Relaxed structures from a DFT study of interstitial Ni at the Si core of the Frank partial of vacancy type in SiC (P63mc)

They can include metastable forms and reference structures, such as a clean host or a free molecule. Learned potentials proposed many of the starting structures, and made any amorphous part.

The defect in the perfect supercell (C384NiSi384, charge +1, net moment 1 μB), relaxed in r2SCAN:
769
Lattice="15.992 -20.1532 0 15.992 20.1532 0 0 0 12.3107" pbc="T T T"
Si 17.767 -17.624 0.001
C 17.767 -15.738 0.002
Si 15.988 -15.111 -0.001
C 10.66 -13.229 0.001
C 15.991 -13.226 0
C 21.323 -13.225 0.002
Si 14.212 -12.595 0
Si 19.546 -12.594 0.001
C 8.884 -10.704 0.002
C 14.214 -10.702 0.001
C 19.545 -10.702 0.001
Si 10.661 -10.08 0.002
Si 15.991 -10.077 0.001
Si 21.322 -10.078 0.001
C 10.662 -8.192 0.003
C 15.991 -8.19 0.002
C 21.321 -8.191 0.001
Si 7.114 -7.569 0.004
Si 12.439 -7.56 0.002
Si 17.768 -7.559 0.001
Si 23.097 -7.56 0.001
C 7.12 -5.676 0.005
C 12.44 -5.666 0.003
C 17.768 -5.665 0.001
C 23.097 -5.666 0.001
Si 5.35 -5.07 0.008
Si 10.666 -5.043 0.003
Si 15.992 -5.041 0.002
Si 21.32 -5.041 0.001
Si 26.647 -5.044 0
C 5.385 -3.182 0.009
C 10.667 -3.154 0.004
C 15.992 -3.153 0.002
C 21.32 -3.153 0.001
C 26.647 -3.154 -0.001
Si 3.651 -2.587 0.04
Si 8.895 -2.523 0.005
Si 14.217 -2.522 0.003
Si 19.543 -2.522 0.001
Si 24.869 -2.522 0
C 3.638 -0.605 0.022
C 8.892 -0.627 0.004
C 14.216 -0.627 0.003
C 19.544 -0.627 0.001
C 24.871 -0.627 0
Si 5.379 0.011 0.012
Si 10.67 -0.003 0.003
Si 15.993 -0.003 0.002
Si 21.319 -0.003 0.001
C 5.341 1.894 0.004
C 10.665 1.886 0.003
C 15.992 1.885 0.002
C 21.321 1.885 0.001
C 26.649 1.886 -0.001
Si 7.121 2.525 0.003
Si 12.442 2.517 0.003
Si 17.769 2.516 0.002
Si 23.096 2.517 0
C 7.111 4.416 0.002
C 12.439 4.411 0.002
C 17.768 4.411 0.002
C 23.098 4.411 0.001
C 28.428 4.413 -0.001
Si 5.336 5.044 0.002
Si 10.663 5.036 0.002
Si 15.992 5.033 0.002
Si 21.321 5.034 0.001
Si 26.649 5.037 0
C 10.661 6.923 0.002
C 15.991 6.922 0.002
C 21.322 6.923 0.002
Si 8.885 7.556 0.002
Si 14.214 7.552 0.002
Si 19.545 7.552 0.002
Si 24.875 7.554 0.001
C 8.883 9.45 0.002
C 14.213 9.447 0.002
C 19.545 9.448 0.003
Si 10.659 10.072 0.002
Si 15.99 10.067 0.003
Si 21.323 10.069 0.003
C 10.658 11.961 0.001
C 15.989 11.958 0.003
C 21.324 11.96 0.003
Si 12.434 12.588 0.002
Si 17.766 12.582 0.006
C 12.434 14.486 0.001
C 17.764 14.483 0.012
Si 15.977 15.083 0.005
C 15.96 16.973 -0.001
Si 14.191 17.623 0.001
Si 15.091 -17.621 1.544
C 15.1 -15.735 1.54
Si 13.321 -15.112 1.539
Si 18.658 -15.11 1.541
C 13.324 -13.227 1.539
C 18.657 -13.226 1.54
Si 11.547 -12.596 1.54
Si 16.879 -12.594 1.54
C 11.549 -10.703 1.541
C 16.879 -10.702 1.54
C 22.21 -10.702 1.54
Si 13.326 -10.078 1.54
Si 18.656 -10.077 1.54
C 7.998 -8.194 1.544
C 13.326 -8.191 1.541
C 18.656 -8.19 1.54
C 23.986 -8.191 1.54
Si 9.776 -7.563 1.542
Si 15.104 -7.559 1.541
Si 20.433 -7.559 1.54
Si 25.761 -7.562 1.54
C 9.778 -5.668 1.543
C 15.104 -5.665 1.541
C 20.432 -5.665 1.54
C 25.761 -5.667 1.539
Si 8.005 -5.047 1.545
Si 13.329 -5.042 1.542
Si 18.656 -5.041 1.54
Si 23.983 -5.042 1.539
C 8.011 -3.157 1.547
C 13.329 -3.153 1.542
C 18.656 -3.153 1.54
C 23.984 -3.153 1.539
C 29.308 -3.156 1.542
Si 11.555 -2.522 1.543
Si 16.88 -2.522 1.541
Si 22.206 -2.522 1.539
Si 27.529 -2.524 1.54
C 11.554 -0.627 1.543
C 16.88 -0.627 1.541
C 22.207 -0.627 1.539
C 27.531 -0.628 1.54
Si 8.016 -0.001 1.548
Si 13.331 -0.003 1.542
Si 18.656 -0.003 1.54
Si 23.982 -0.003 1.539
Si 29.298 0 1.543
C 2.67 1.909 1.545
C 8.002 1.887 1.543
C 13.328 1.885 1.541
C 18.656 1.885 1.54
C 23.985 1.886 1.539
C 29.314 1.887 1.538
Si 4.458 2.532 1.543
Si 9.78 2.519 1.542
Si 15.105 2.516 1.541
Si 20.432 2.516 1.54
Si 25.759 2.518 1.538
C 4.445 4.419 1.541
C 9.775 4.412 1.542
C 15.104 4.411 1.541
C 20.433 4.411 1.54
C 25.763 4.412 1.539
Si 8 5.039 1.542
Si 13.327 5.034 1.541
Si 18.656 5.033 1.541
Si 23.985 5.035 1.539
C 7.996 6.925 1.541
C 13.326 6.922 1.541
C 18.657 6.923 1.541
C 23.987 6.924 1.54
Si 6.22 7.558 1.541
Si 11.549 7.553 1.541
Si 16.88 7.551 1.541
Si 22.21 7.553 1.541
C 11.547 9.448 1.541
C 16.879 9.447 1.541
C 22.211 9.448 1.542
Si 7.995 10.074 1.54
Si 13.323 10.068 1.541
Si 18.657 10.067 1.543
Si 23.988 10.07 1.542
C 13.322 11.957 1.541
C 18.657 11.958 1.544
Si 15.098 12.58 1.544
Si 20.437 12.582 1.545
C 15.095 14.476 1.547
C 20.441 14.477 1.546
Si 13.317 15.104 1.542
C 2.683 -3.185 1.572
Si 6.247 -2.524 1.557
C 0.878 -0.62 1.556
C 6.241 -0.628 1.551
Si 2.72 0.056 1.611
Si 18.662 15.081 1.557
Si 16.852 17.565 1.593
C 15.99 -18.263 3.075
Si 17.765 -17.62 3.088
C 17.767 -15.734 3.08
Si 15.989 -15.109 3.079
C 10.66 -13.229 3.079
C 15.991 -13.225 3.078
C 21.323 -13.227 3.08
Si 14.213 -12.595 3.078
Si 19.546 -12.594 3.079
C 8.884 -10.704 3.081
C 14.214 -10.702 3.079
C 19.545 -10.702 3.079
Si 10.661 -10.08 3.08
Si 15.991 -10.077 3.079
Si 21.322 -10.078 3.079
C 10.662 -8.192 3.081
C 15.991 -8.19 3.079
C 21.321 -8.191 3.079
Si 7.11 -7.564 3.082
Si 12.439 -7.56 3.08
Si 17.768 -7.559 3.079
Si 23.097 -7.56 3.079
C 7.111 -5.668 3.083
C 12.44 -5.666 3.081
C 17.768 -5.665 3.079
C 23.096 -5.666 3.078
Si 5.336 -5.048 3.086
Si 10.666 -5.043 3.082
Si 15.992 -5.041 3.08
Si 21.32 -5.041 3.078
Si 26.646 -5.044 3.079
C 5.34 -3.154 3.086
C 10.668 -3.154 3.083
C 15.993 -3.153 3.08
C 21.32 -3.153 3.078
C 26.646 -3.155 3.078
Si 3.565 -2.532 3.1
Si 8.896 -2.523 3.086
Si 14.217 -2.522 3.081
Si 19.543 -2.522 3.079
Si 24.868 -2.522 3.078
C 3.571 -0.631 3.103
C 8.894 -0.628 3.086
C 14.217 -0.627 3.081
C 19.544 -0.627 3.079
C 24.87 -0.628 3.078
C 30.206 -0.63 3.072
Si 5.354 0 3.089
Si 10.671 -0.003 3.083
Si 15.993 -0.003 3.08
Si 21.319 -0.003 3.078
Si 26.642 -0.002 3.078
Si 31.972 0.01 3.088
C 5.335 1.887 3.081
C 10.665 1.886 3.081
C 15.992 1.885 3.08
C 21.32 1.885 3.078
C 26.649 1.886 3.077
Si 7.116 2.52 3.082
Si 12.442 2.517 3.081
Si 17.769 2.516 3.079
Si 23.096 2.517 3.078
Si 28.422 2.52 3.077
C 7.109 4.413 3.08
C 12.439 4.411 3.08
C 17.768 4.411 3.079
C 23.098 4.411 3.078
C 28.427 4.413 3.077
Si 5.334 5.041 3.081
Si 10.663 5.035 3.08
Si 15.992 5.033 3.08
Si 21.321 5.034 3.079
Si 26.649 5.037 3.078
C 10.661 6.923 3.08
C 15.991 6.922 3.08
C 21.322 6.923 3.08
Si 8.885 7.556 3.08
Si 14.214 7.551 3.08
Si 19.545 7.552 3.08
Si 24.874 7.554 3.08
C 8.883 9.449 3.079
C 14.213 9.446 3.08
C 19.545 9.448 3.081
Si 10.659 10.071 3.079
Si 15.99 10.065 3.081
Si 21.323 10.069 3.082
C 10.658 11.96 3.079
C 15.989 11.955 3.082
C 21.324 11.959 3.084
Si 12.433 12.588 3.08
Si 17.766 12.58 3.086
C 12.432 14.484 3.079
C 17.764 14.475 3.09
Si 15.982 15.083 3.09
C 15.972 16.974 3.105
Si 14.198 17.626 3.082
Si 15.096 -17.63 4.616
C 15.101 -15.739 4.615
Si 13.322 -15.114 4.616
Si 18.658 -15.111 4.619
C 13.325 -13.228 4.617
C 18.657 -13.226 4.618
Si 11.547 -12.597 4.618
Si 16.88 -12.593 4.617
C 11.549 -10.703 4.619
C 16.88 -10.701 4.618
C 22.21 -10.703 4.618
Si 13.326 -10.078 4.618
Si 18.656 -10.077 4.618
C 7.996 -8.192 4.621
C 13.326 -8.191 4.619
C 18.656 -8.19 4.618
C 23.985 -8.192 4.618
Si 9.774 -7.561 4.62
Si 15.103 -7.559 4.618
Si 20.433 -7.559 4.618
Si 25.76 -7.562 4.617
C 9.775 -5.666 4.62
C 15.104 -5.665 4.619
C 20.433 -5.665 4.617
C 25.76 -5.667 4.617
Si 8 -5.044 4.622
Si 13.329 -5.042 4.62
Si 18.656 -5.041 4.618
Si 23.982 -5.043 4.617
C 2.663 -3.155 4.628
C 8.001 -3.154 4.623
C 13.33 -3.153 4.62
C 18.656 -3.153 4.618
C 23.982 -3.154 4.616
C 29.309 -3.157 4.617
Si 6.229 -2.523 4.627
Si 11.556 -2.522 4.621
Si 16.88 -2.522 4.618
Si 22.205 -2.522 4.617
Si 27.53 -2.524 4.616
C 0.887 -0.629 4.609
C 6.228 -0.627 4.626
C 11.555 -0.627 4.621
C 16.88 -0.627 4.619
C 22.206 -0.627 4.617
C 27.536 -0.628 4.613
Si 2.666 0 4.63
Si 8.007 -0.002 4.623
Si 13.331 -0.003 4.62
Si 18.656 -0.003 4.618
Si 23.98 -0.003 4.616
Si 29.309 -0.001 4.614
C 2.665 1.887 4.618
C 7.999 1.886 4.62
C 13.329 1.885 4.619
C 18.657 1.885 4.618
C 23.984 1.886 4.616
C 29.315 1.886 4.613
Si 4.445 2.521 4.62
Si 9.778 2.518 4.62
Si 15.105 2.516 4.619
Si 20.432 2.516 4.617
Si 25.758 2.518 4.615
C 4.442 4.413 4.618
C 9.774 4.411 4.619
C 15.104 4.41 4.619
C 20.433 4.411 4.618
C 25.762 4.412 4.616
Si 7.998 5.037 4.619
Si 13.328 5.034 4.619
Si 18.657 5.033 4.619
Si 23.985 5.035 4.617
C 7.995 6.924 4.619
C 13.326 6.922 4.619
C 18.657 6.922 4.619
C 23.986 6.924 4.618
Si 6.22 7.557 4.619
Si 11.549 7.553 4.619
Si 16.88 7.551 4.619
Si 22.21 7.553 4.619
C 11.547 9.447 4.618
C 16.88 9.446 4.619
C 22.211 9.449 4.62
Si 7.994 10.073 4.618
Si 13.324 10.068 4.619
Si 18.657 10.068 4.621
Si 23.988 10.072 4.62
C 13.322 11.957 4.618
C 18.657 11.958 4.623
Si 15.098 12.581 4.621
Si 20.434 12.588 4.622
C 15.095 14.476 4.624
C 20.434 14.487 4.622
Si 13.318 15.104 4.618
Si 18.657 15.104 4.626
Si 16.878 17.626 4.626
C 30.201 -0.628 6.149
Si 31.974 0 6.147
C 15.988 -18.266 6.151
Si 17.765 -17.629 6.155
C 17.767 -15.738 6.155
Si 15.989 -15.111 6.154
C 10.659 -13.229 6.156
C 15.991 -13.226 6.155
C 21.322 -13.228 6.157
Si 14.213 -12.595 6.156
Si 19.546 -12.594 6.156
C 8.884 -10.703 6.158
C 14.214 -10.702 6.157
C 19.545 -10.702 6.156
Si 10.661 -10.079 6.158
Si 15.991 -10.077 6.156
Si 21.322 -10.078 6.157
C 10.661 -8.191 6.158
C 15.991 -8.19 6.157
C 21.321 -8.191 6.157
Si 7.108 -7.562 6.16
Si 12.439 -7.56 6.158
Si 17.768 -7.559 6.157
Si 23.097 -7.56 6.156
C 7.107 -5.665 6.16
C 12.439 -5.665 6.158
C 17.768 -5.665 6.157
C 23.096 -5.666 6.156
Si 5.332 -5.044 6.161
Si 10.664 -5.042 6.159
Si 15.992 -5.041 6.157
Si 21.319 -5.041 6.156
Si 26.645 -5.045 6.155
C 5.331 -3.152 6.163
C 10.665 -3.153 6.16
C 15.993 -3.153 6.157
C 21.32 -3.153 6.156
C 26.644 -3.155 6.153
Si 3.556 -2.522 6.164
Si 8.891 -2.522 6.161
Si 14.218 -2.522 6.158
Si 19.543 -2.522 6.157
Si 24.867 -2.522 6.154
C 3.556 -0.627 6.158
C 8.891 -0.627 6.16
C 14.217 -0.627 6.158
C 19.544 -0.627 6.157
C 24.87 -0.627 6.153
Si 5.337 0 6.16
Si 10.668 -0.003 6.159
Si 15.993 -0.003 6.158
Si 21.319 -0.003 6.156
Si 26.642 -0.002 6.151
C 5.332 1.887 6.159
C 10.664 1.885 6.158
C 15.993 1.885 6.157
C 21.32 1.885 6.156
C 26.648 1.886 6.153
Si 7.112 2.519 6.159
Si 12.441 2.517 6.158
Si 17.769 2.516 6.157
Si 23.095 2.517 6.155
Si 28.422 2.52 6.152
C 7.108 4.412 6.158
C 12.439 4.411 6.158
C 17.768 4.411 6.157
C 23.098 4.411 6.156
C 28.427 4.413 6.154
Si 5.332 5.038 6.157
Si 10.663 5.035 6.158
Si 15.992 5.033 6.157
Si 21.321 5.034 6.157
Si 26.649 5.037 6.155
C 10.661 6.923 6.157
C 15.991 6.922 6.158
C 21.322 6.923 6.158
Si 8.884 7.555 6.157
Si 14.214 7.552 6.157
Si 19.545 7.552 6.158
Si 24.874 7.555 6.157
C 8.882 9.449 6.157
C 14.213 9.447 6.157
C 19.545 9.448 6.16
Si 10.659 10.071 6.157
Si 15.991 10.066 6.158
Si 21.322 10.071 6.159
C 10.657 11.96 6.156
C 15.991 11.955 6.158
C 21.322 11.962 6.16
Si 12.432 12.587 6.156
Si 17.766 12.587 6.161
C 12.43 14.483 6.155
C 17.765 14.486 6.164
Si 15.986 15.102 6.156
C 15.984 16.995 6.152
Si 14.204 17.629 6.152
Si 15.093 -17.626 7.685
C 15.099 -15.736 7.691
Si 13.321 -15.113 7.692
Si 18.657 -15.111 7.693
C 13.324 -13.227 7.694
C 18.657 -13.226 7.695
Si 11.547 -12.596 7.695
Si 16.879 -12.594 7.694
C 11.549 -10.703 7.696
C 16.88 -10.701 7.695
C 22.21 -10.703 7.695
Si 13.326 -10.078 7.695
Si 18.656 -10.077 7.695
C 7.995 -8.191 7.698
C 13.326 -8.191 7.696
C 18.656 -8.19 7.696
C 23.985 -8.191 7.695
Si 9.774 -7.561 7.697
Si 15.103 -7.559 7.696
Si 20.433 -7.559 7.695
Si 25.761 -7.562 7.695
C 9.773 -5.665 7.698
C 15.104 -5.665 7.696
C 20.433 -5.665 7.695
C 25.76 -5.667 7.694
Si 7.998 -5.043 7.699
Si 13.329 -5.042 7.697
Si 18.656 -5.041 7.696
Si 23.983 -5.042 7.695
C 7.998 -3.153 7.7
C 13.329 -3.153 7.697
C 18.656 -3.153 7.696
C 23.983 -3.153 7.694
C 29.304 -3.158 7.685
C 2.661 -3.15 7.703
Si 6.225 -2.521 7.699
Si 11.555 -2.522 7.697
Si 16.881 -2.522 7.696
Si 22.206 -2.522 7.695
Si 27.527 -2.523 7.689
C 0.882 -0.627 7.682
C 6.227 -0.626 7.696
C 11.554 -0.627 7.697
C 16.88 -0.627 7.696
C 22.207 -0.627 7.694
C 27.53 -0.628 7.688
Si 2.661 0.004 7.683
Si 8.006 -0.002 7.697
Si 13.331 -0.003 7.697
Si 18.656 -0.003 7.696
Si 23.981 -0.003 7.693
Si 29.299 -0.001 7.682
C 2.662 1.889 7.693
C 7.999 1.886 7.697
C 13.328 1.885 7.697
C 18.657 1.885 7.696
C 23.984 1.886 7.694
C 29.312 1.887 7.689
Si 4.444 2.522 7.695
Si 9.778 2.518 7.697
Si 15.105 2.516 7.696
Si 20.432 2.516 7.695
Si 25.759 2.518 7.692
C 4.441 4.414 7.696
C 9.774 4.411 7.696
C 15.104 4.411 7.696
C 20.433 4.411 7.696
C 25.762 4.412 7.694
Si 7.998 5.037 7.696
Si 13.327 5.034 7.696
Si 18.656 5.034 7.696
Si 23.985 5.035 7.695
C 7.995 6.924 7.696
C 13.326 6.922 7.696
C 18.657 6.923 7.697
C 23.986 6.924 7.696
Si 6.22 7.558 7.695
Si 11.549 7.553 7.696
Si 16.88 7.551 7.697
Si 22.21 7.554 7.696
C 11.547 9.447 7.696
C 16.88 9.447 7.697
C 22.21 9.45 7.698
Si 7.994 10.073 7.695
Si 13.323 10.068 7.696
Si 18.656 10.07 7.698
Si 23.988 10.073 7.697
C 13.322 11.957 7.695
C 18.656 11.962 7.699
Si 15.097 12.581 7.693
Si 20.434 12.591 7.699
C 15.093 14.475 7.688
C 20.432 14.49 7.701
Si 13.316 15.104 7.691
Si 18.656 15.11 7.701
Si 16.874 17.63 7.678
C 15.983 -18.258 9.223
Si 17.759 -17.619 9.221
C 17.765 -15.733 9.232
Si 15.988 -15.108 9.23
C 10.66 -13.229 9.234
C 15.99 -13.225 9.233
C 21.322 -13.227 9.234
Si 14.212 -12.594 9.233
Si 19.546 -12.594 9.234
C 8.884 -10.704 9.235
C 14.214 -10.702 9.234
C 19.545 -10.702 9.234
Si 10.661 -10.08 9.235
Si 15.991 -10.077 9.234
Si 21.322 -10.078 9.234
C 10.662 -8.191 9.235
C 15.991 -8.19 9.235
C 21.321 -8.191 9.234
Si 7.108 -7.562 9.237
Si 12.439 -7.56 9.235
Si 17.768 -7.559 9.234
Si 23.097 -7.56 9.234
C 7.107 -5.665 9.239
C 12.44 -5.666 9.235
C 17.768 -5.665 9.234
C 23.097 -5.666 9.234
Si 5.331 -5.042 9.238
Si 10.665 -5.043 9.236
Si 15.992 -5.041 9.235
Si 21.32 -5.041 9.234
Si 26.646 -5.044 9.232
C 10.666 -3.154 9.236
C 15.993 -3.153 9.235
C 21.32 -3.153 9.234
C 26.646 -3.154 9.23
C 5.33 -3.149 9.242
Si 3.558 -2.513 9.234
Si 8.894 -2.522 9.235
Si 14.217 -2.522 9.236
Si 19.544 -2.522 9.234
Si 24.868 -2.522 9.232
C 3.568 -0.619 9.213
C 8.891 -0.627 9.236
C 14.217 -0.627 9.236
C 19.544 -0.627 9.234
C 24.869 -0.628 9.232
C 30.185 -0.628 9.217
Si 5.35 0.003 9.232
Si 10.669 -0.003 9.236
Si 15.993 -0.003 9.235
Si 21.319 -0.003 9.234
Si 26.641 -0.002 9.228
Si 31.948 0.012 9.194
C 5.334 1.889 9.236
C 10.664 1.886 9.235
C 15.992 1.885 9.235
C 21.321 1.885 9.234
C 26.648 1.886 9.231
Si 7.115 2.521 9.235
Si 12.442 2.517 9.235
Si 17.769 2.516 9.235
Si 23.096 2.517 9.233
Si 28.421 2.52 9.228
C 7.109 4.413 9.235
C 12.439 4.411 9.235
C 17.768 4.411 9.235
C 23.098 4.411 9.234
C 28.427 4.413 9.231
Si 5.334 5.041 9.233
Si 10.663 5.035 9.235
Si 15.992 5.033 9.235
Si 21.321 5.034 9.234
Si 26.649 5.037 9.232
C 10.661 6.923 9.235
C 15.991 6.923 9.235
C 21.322 6.923 9.235
Si 8.885 7.556 9.234
Si 14.214 7.552 9.235
Si 19.545 7.553 9.235
Si 24.875 7.555 9.234
C 8.883 9.45 9.234
C 14.214 9.448 9.235
C 19.545 9.449 9.236
Si 10.659 10.071 9.234
Si 15.991 10.068 9.235
Si 21.322 10.071 9.236
C 10.658 11.961 9.234
C 15.99 11.959 9.234
C 21.322 11.963 9.238
Si 12.433 12.588 9.234
Si 17.767 12.587 9.238
C 12.433 14.485 9.232
C 17.764 14.491 9.242
Si 15.976 15.082 9.222
C 15.956 16.97 9.188
Si 14.185 17.629 9.218
C 0.825 -0.604 10.701
Si 2.707 0.07 10.7
Si 16.799 17.565 10.701
Si 15.09 -17.621 10.758
C 15.1 -15.734 10.769
Si 13.321 -15.112 10.77
Si 18.658 -15.111 10.772
C 13.324 -13.227 10.772
C 18.656 -13.227 10.773
Si 11.547 -12.596 10.773
Si 16.879 -12.594 10.772
C 11.549 -10.703 10.774
C 16.879 -10.702 10.773
C 22.21 -10.702 10.773
Si 13.325 -10.078 10.773
Si 18.656 -10.077 10.773
C 7.997 -8.194 10.774
C 13.326 -8.191 10.774
C 18.656 -8.19 10.773
C 23.986 -8.191 10.773
Si 9.775 -7.562 10.774
Si 15.103 -7.559 10.774
Si 20.433 -7.559 10.773
Si 25.761 -7.562 10.773
C 9.777 -5.667 10.774
C 15.104 -5.665 10.774
C 20.433 -5.665 10.773
C 25.761 -5.666 10.772
Si 8.003 -5.046 10.775
Si 13.329 -5.042 10.774
Si 18.656 -5.041 10.773
Si 23.983 -5.042 10.772
C 8.007 -3.155 10.775
C 13.329 -3.153 10.774
C 18.656 -3.153 10.773
C 23.984 -3.153 10.772
C 29.308 -3.154 10.767
C 2.659 -3.131 10.785
Si 6.241 -2.523 10.77
Si 11.555 -2.522 10.775
Si 16.88 -2.522 10.774
Si 22.206 -2.522 10.772
Si 27.528 -2.523 10.769
C 6.231 -0.627 10.775
C 11.553 -0.627 10.775
C 16.88 -0.627 10.774
C 22.207 -0.627 10.772
C 27.529 -0.628 10.768
Si 8.011 -0.001 10.774
Si 13.331 -0.003 10.774
Si 18.656 -0.003 10.773
Si 23.982 -0.003 10.771
Si 29.295 -0.001 10.757
C 2.667 1.918 10.768
C 8.001 1.887 10.774
C 13.328 1.885 10.774
C 18.657 1.885 10.773
C 23.985 1.885 10.772
C 29.313 1.887 10.767
Si 4.458 2.533 10.774
Si 9.78 2.518 10.774
Si 15.105 2.516 10.774
Si 20.432 2.516 10.773
Si 25.759 2.518 10.77
C 4.445 4.42 10.774
C 9.774 4.412 10.774
C 15.103 4.411 10.774
C 20.433 4.411 10.773
C 25.763 4.412 10.771
Si 8 5.039 10.773
Si 13.327 5.034 10.774
Si 18.656 5.034 10.774
Si 23.985 5.035 10.772
C 7.996 6.925 10.773
C 13.326 6.923 10.774
C 18.656 6.923 10.774
C 23.987 6.924 10.773
Si 6.22 7.558 10.773
Si 11.549 7.553 10.774
Si 16.88 7.552 10.774
Si 22.21 7.553 10.774
C 11.547 9.448 10.773
C 16.879 9.448 10.774
C 22.211 9.449 10.774
Si 7.995 10.074 10.773
Si 13.324 10.068 10.774
Si 18.656 10.068 10.775
Si 23.988 10.071 10.774
C 13.322 11.958 10.773
C 18.656 11.96 10.777
Si 15.098 12.582 10.773
Si 20.433 12.588 10.776
C 15.096 14.478 10.77
C 20.432 14.492 10.78
Si 13.317 15.106 10.771
Si 18.65 15.101 10.787
Ni 1.808 -1.303 12.241
C 15.983 -18.244 12.308
C 30.174 -0.63 12.307
Si 26.643 -0.002 12.309
Si 31.892 0.056 12.297
Si 28.422 2.52 12.308
